[HSE06] HgPbBaO₂Br₂(010) surface (space group No. 8), 8.2 Å thick layer: computed lowest direct bandgap = 3.945 eV